Simulation summary

- bare Pd(111), surface Pd atom (bonded to H and 9 Pd; level with the adsorbate-free surface's top heavy atom; one of 3 alike) beside the adsorbed product of the step NH3 → NH2* + H* (NH3 dissociates at a bond to H), coverage 0.95 per nm²: r2SCAN on r2SCAN+rVV10 geometries (remark: the product may have lower forms) Pd Bader charge (ground state) 0.00 e, final-state Bader charge of Pd, including the core-hole charge 0.19 e